DFT results

According to DFT (PBEsol), tantalum oxide (Ta$_2$O$_5$) (space group Cmmm, orthorhombic) (under uniaxial strain of +4.5% in the [100] direction, other dimensions fixed) has a ⟨d$_{NN}$⟩ of 1.969 Å, a minimum first-shell coordination distance d$_{min}$ of O of 1.930 Å and a first-shell O bond distance (max.) of 2.187 Å. According to r2SCAN meta-GGA, zinc-blende GaN (space group F$\bar{4}$3m, cubic) ((110) in-plane biaxial strain of +3%, no out-of-plane cell relaxation) has a ⟨d$_{NN}$⟩ of 1.976 Å, a minimum first-shell coordination distance d$_{min}$ of N of 1.976 Å and a first-shell N bond distance (max.) of 1.998 Å. According to r2SCAN meta-GGA, hcp Ag (space group P63/mmc) (+1.5% biaxial strain in the (11-20) plane, other dimensions held) (remark: doubtful: the k-mesh, or the interpolation on it, may be too coarse) has a ⟨d$_{NN}$⟩ of 2.910 Å, a minimum first-shell coordination distance d$_{min}$ of Ag of 2.910 Å and a first-shell Ag bond distance (max.) of 2.943 Å. At the DFT (PBEsol) level, NbRuCoAl (space group P4mm) (+2% uniaxial strain along [001], other dimensions held) shows a ⟨d$_{NN}$⟩ of 2.600 Å, a minimum first-shell coordination distance d$_{min}$ of Ru of 2.627 Å and a first-shell Ru bond distance (max.) of 3.060 Å. According to r2SCAN meta-GGA, lead cadmium telluride (PbCdTe$_2$) (space group R$\bar{3}$m, rhombohedral) (under uniaxial strain of +2.4% in the [0001] direction, other dimensions fixed) has a ⟨d$_{NN}$⟩ of 3.134 Å, a minimum first-shell coordination distance d$_{min}$ of Te of 3.086 Å and a first-shell Te bond distance (max.) of 3.278 Å. At the DFT-LDA level, double perovskite Sr$_2$ZnWO$_6$ (space group P2$_1$/c, monoclinic) ((001) in-plane biaxial strain of +2%, no out-of-plane cell relaxation) shows a ⟨d$_{NN}$⟩ of 2.059 Å, a minimum first-shell coordination distance d$_{min}$ of O of 1.924 Å and a first-shell O bond distance (max.) of 2.132 Å. According to PBE+D3(BJ), hafnium zirconium sulfide (HfZrS$_4$) (space group P$\bar{3}$m1, trigonal) ((0001) in-plane biaxial strain of +2.4%, no out-of-plane cell relaxation) has a ⟨d$_{NN}$⟩ of 2.566 Å, a minimum first-shell coordination distance d$_{min}$ of Zr of 2.572 Å and a first-shell Zr bond distance (max.) of 2.572 Å. According to DFT (PBEsol), RbKAs$_2$F$_{12}$ (space group P$\bar{1}$, triclinic) ((001) in-plane biaxial strain of +1.6%, no out-of-plane cell relaxation) has a ⟨d$_{NN}$⟩ of 1.908 Å, a minimum first-shell coordination distance d$_{min}$ of As of 1.752 Å and a first-shell As bond distance (max.) of 1.756 Å. At the DFT (PBEsol) level, Pt$_2$AgCu$_3$ intermetallic (space group Pm, monoclinic) (keeping the Ni$_2$AgCu$_3$ lattice) shows a ⟨d$_{NN}$⟩ of 2.478 Å and an avg. NN distance at the Pt site (12 neighbors) of 2.588 Å. At the r2SCAN meta-GGA level, zinc-blende GaP (keeping the AlP lattice) shows a ⟨d$_{NN}$⟩ of 2.370 Å and an avg. NN distance at the Ga site (4 neighbors) of 2.370 Å. At the DFT (PBE) level, NiMo intermetallic (space group Pm$\bar{3}$m, cubic) (keeping the NiFe lattice) shows a ⟨d$_{NN}$⟩ of 2.471 Å and an avg. NN distance at the Mo site (8 neighbors) of 2.471 Å. According to DFT (PBEsol), an atomically thin sheet of AsSbS$_3$ has a ⟨d$_{NN}$⟩ of 2.594 Å, a height difference Δz between the highest and lowest atoms of 6.278 Å, a unit cell dimension a of 3.721 Å and an avg. NN distance at the As site (6 neighbors) of 2.601 Å. At the DFT (PBEsol) level, Sc3AlN4 (space group R-3m) (+2% uniaxial strain along [11-20], other dimensions held) shows a ⟨d$_{NN}$⟩ of 2.174 Å, a minimum first-shell coordination distance d$_{min}$ of Sc of 2.216 Å and a first-shell Sc bond distance (max.) of 2.235 Å. According to PBE+D3(BJ), lead oxide (PbO) (space group P4/nmm, tetragonal) (keeping the SnO lattice) has a ⟨d$_{NN}$⟩ of 2.285 Å and an avg. NN distance at the Pb site (4 neighbors) of 2.285 Å. At the DFT (PBE) level, WN (space group I4/mmm) (+2.4% biaxial strain in the (001) plane, other dimensions held) shows a ⟨d$_{NN}$⟩ of 2.122 Å, a minimum first-shell coordination distance d$_{min}$ of W of 2.122 Å and a first-shell W bond distance (max.) of 2.122 Å. According to DFT (PBEsol), strontium hafnium titanium oxide (Sr$_2$HfTiO$_6$) (space group Fm$\bar{3}$m, cubic) ((001) in-plane biaxial strain of +2%, no out-of-plane cell relaxation) has a ⟨d$_{NN}$⟩ of 2.155 Å, a minimum first-shell coordination distance d$_{min}$ of Sr of 2.855 Å and a first-shell Sr bond distance (max.) of 2.883 Å. According to DFT (PBEsol), scandium copper aluminum oxide (ScCu$_2$AlO$_4$) (space group C2/m, monoclinic) (under +6.75% shear between [010] and [100]) has a ⟨d$_{NN}$⟩ of 1.884 Å, a minimum first-shell coordination distance d$_{min}$ of Cu of 1.848 Å and a first-shell Cu bond distance (max.) of 1.849 Å. At the DFT (PBE) level, LaYTa2O8 (space group P2) (+4.5% shear strain between [010] and [100]) shows a ⟨d$_{NN}$⟩ of 2.003 Å, a minimum first-shell coordination distance d$_{min}$ of O of 1.879 Å and a first-shell O bond distance (max.) of 2.241 Å. At the DFT (PBE) level, an atomically thin sheet of tantalum sulfide (TaS$_2$) (keeping the TaSe$_2$ lattice) shows a ⟨d$_{NN}$⟩ of 2.505 Å, a height difference Δz between the highest and lowest atoms of 2.961 Å and an avg. NN distance at the S site (3 neighbors) of 2.505 Å. At the DFT (PBEsol) level, an atomically thin sheet of HfSeTe (keeping the VSeTe lattice) shows a ⟨d$_{NN}$⟩ of 2.691 Å, a height difference Δz between the highest and lowest atoms of 3.813 Å and an avg. NN distance at the Hf site (6 neighbors) of 2.743 Å. According to DFT (PBEsol), an atomically thin sheet of vanadium iron bromide (VFeBr$_6$) (biaxial in-plane strain ε = -0.8%) (remark: not the ground state) has a ⟨d$_{NN}$⟩ of 2.411 Å, a height difference Δz between the highest and lowest atoms of 2.775 Å, a minimum first-shell coordination distance d$_{min}$ of Br of 2.400 Å and a first-shell Br bond distance (max.) of 2.485 Å. According to DFT (PBEsol), Cd$_5$HgS$_3$Se$_3$ (space group Cm, monoclinic) ((001) in-plane biaxial strain of +3%, no out-of-plane cell relaxation) has a ⟨d$_{NN}$⟩ of 2.606 Å, a minimum first-shell coordination distance d$_{min}$ of Se of 2.661 Å and a first-shell Se bond distance (max.) of 2.696 Å. According to DFT (PBE), LaLuTa2O8 (space group P2) (on the lattice of YLuTa2O8) has a ⟨d$_{NN}$⟩ of 1.981 Å and an avg. NN distance at the La site (6 neighbors) of 2.388 Å. At the DFT (PBEsol) level, calcium ruthenium oxide (CaRuO$_3$) (space group I4/mcm, tetragonal) (keeping the SrRuO$_3$ lattice) shows a ⟨d$_{NN}$⟩ of 2.082 Å and an avg. NN distance at the Ca site (12 neighbors) of 2.778 Å.